First-principles data

Formula	Symmetry	Functional	Band gap Eg calculated using PBEsol with SOC [eV]
BaAgAs	P6₃/mmc, #194	PBEsol with spin-orbit coupling	0.00